According to r2SCAN meta-GGA, Th3MgRh2Pb3 (P63mc) (no spin) has a cell volume per atom of 26.7 Å^3/atom.